crystal, symmetry, system, method, remark, result
ordered In₀.₅Ga₀.₅P₀.₅As₀.₅, "R3m, No. 160", "ε_biax = +2.4% in the (0001) plane, all other strains zero", PET-MAD-S 1.6 (machine-learned potential), -, "energy relative to the unstrained cell 12.34 meV/atom; mean in-plane stress, positive in tension 3.220 GPa"
titanium molybdenum silicide Ti₃MoSi₄, "Pmmm, No. 47", -2.25% isotropic strain within the (010) plane, GGA-PBEsol, doubtful, energy relative to the unstrained cell 14.77 meV/atom
aluminum chloride, "C2/m, No. 12", -2.4% isotropic strain within the (001) plane, PET-MAD-S 1.6+D3(BJ) (machine-learned potential), -, "energy relative to the unstrained cell 9.046 meV/atom; mean in-plane stress, positive in tension -2.882 GPa"
Li-Ag compound LiAg₇, "Fm3̄m, No. 225", strained +3% in shear between [001] and [110], PBE+rVV10L, -, energy relative to the unstrained cell 2.318 meV/atom; shear stress 1.495 GPa
ordered Si₀.₅Ge₀.₅, "Imm2, No. 44", -0.5% isotropic strain within the (001) plane, GFN1-xTB (tight binding), -, "energy relative to the unstrained cell 0.458 meV/atom; mean in-plane stress, positive in tension -0.602 GPa"
Fe-Co-Ni compound Fe₂CoNi, "P4/mmm, No. 123", -2.25% uniaxial deformation along [100], r2SCAN+rVV10, doubtful: it includes the strain energy of another functional's geometry, energy relative to the unstrained cell 14.84 meV/atom
copper chromium disulfide, "R3̄m, No. 166", -2% uniaxial deformation along [0001], MACE-MPA-0 (machine-learned potential), -, "energy relative to the unstrained cell 5.140 meV/atom; uniaxial stress, positive in tension -4.386 GPa"
calcium copper phosphide CaCuP, "P6₃/mmc, No. 194", +0.5% isotropic strain within the (0001) plane, SevenNet-0 (machine-learned potential), -, "energy relative to the unstrained cell 0.524 meV/atom; mean in-plane stress, positive in tension 0.896 GPa"
InS, -, "sheet, +2.4% biaxial strain in its plane", PBE+D3, -, "energy relative to the unstrained cell 8.417 meV/atom; mean in-plane stress, positive in tension 1.593 N/m"
barium titanium tin oxide Ba₂TiSnO₆, "P4/mmm, No. 123", +2% isotropic strain within the (001) plane, MACE-MPA-0 (machine-learned potential), -, "energy relative to the unstrained cell 8.999 meV/atom; mean in-plane stress, positive in tension 4.994 GPa"
rocksalt nickel oxide, -, +2% isotropic strain within the (001) plane, rigid-ion Morse (force field), not the ground state, "energy relative to the unstrained cell 7.983 meV/atom; mean in-plane stress, positive in tension 6.573 GPa"
PbBiO₂Cl, "Cmcm, No. 63", strained +4.5% in shear between [010] and [001], GGA-PBE, -, energy relative to the unstrained cell 1.292 meV/atom; shear stress 0.464 GPa
SiO2, P6222, -3% uniaxial strain along [1-100], GGA-PBEsol, -, "energy relative to the unstrained cell 4.875 meV/atom; uniaxial stress, positive in tension -3.481 GPa"
zirconium titanium niobium nitride ZrTi₄Nb₃N₈, "R3m, No. 160", "uniaxial strain ∥ [0001]: +3%, transverse dimensions constant", PET-OMAD-S (machine-learned potential), -, "energy relative to the unstrained cell 11.50 meV/atom; uniaxial stress, positive in tension 11.84 GPa"
ordered AlP₀.₅Sb₀.₅, "P4̄m2, No. 115", strained +2.4% in shear between [110] and [001], GGA-PBEsol, -, energy relative to the unstrained cell 1.966 meV/atom; shear stress 1.072 GPa
RuFeTe₂Se₂, "P2/m, No. 10", +1.5% isotropic strain within the (100) plane, r²SCAN, doubtful, "energy relative to the unstrained cell 6.240 meV/atom; mean in-plane stress, positive in tension 3.357 GPa"
ordered Cd₀.₅Hg₀.₅ZrS₃, "R32, No. 155", +1.6% isotropic strain within the (0001) plane, PET-OMAD-S (machine-learned potential), -, "energy relative to the unstrained cell 4.523 meV/atom; mean in-plane stress, positive in tension 2.123 GPa"
Pd₃Ni₃GeSi₂, "P6̄, No. 174", -3% isotropic strain within the (0001) plane, revTPSS, doubtful, energy relative to the unstrained cell 11.15 meV/atom
WGeSi, "I4mm, No. 107", "ε_biax = +3% in the (001) plane, all other strains zero", PET-MAD-S 1.6 (machine-learned potential), -, "energy relative to the unstrained cell 33.58 meV/atom; mean in-plane stress, positive in tension 11.81 GPa"
Fe-Pt-Pd compound Fe₂Pt₃Pd₃, "P4mm, No. 99", +1.6% isotropic strain within the (001) plane, PET-OMat-S (machine-learned potential), -, "energy relative to the unstrained cell 4.622 meV/atom; mean in-plane stress, positive in tension 3.043 GPa"
GeSe, -, "sheet, -0.5% biaxial strain in its plane", PET-OMat-S (machine-learned potential), -, "energy relative to the unstrained cell 0.388 meV/atom; mean in-plane stress, positive in tension -0.215 N/m"
ordered Sc₀.₄In₀.₄Ga₀.₂N, "R3m, No. 160", +0.75% isotropic strain within the (0001) plane, PET-OMat-S+D3(BJ) (machine-learned potential), -, "energy relative to the unstrained cell 1.721 meV/atom; mean in-plane stress, positive in tension 3.134 GPa"
Ce2CdHgO6, R32, +3.6% biaxial strain in the (11-20) plane, CHGNet 0.3.0+D3(BJ) (machine-learned potential), -, "energy relative to the unstrained cell 11.41 meV/atom; mean in-plane stress, positive in tension 3.317 GPa"
titanium vanadium nitride Ti₄V₃N₇, "C2/m, No. 12", +1% uniaxial deformation along [100], PET-OMAD-S (machine-learned potential), -, "energy relative to the unstrained cell 0.834 meV/atom; uniaxial stress, positive in tension 3.006 GPa"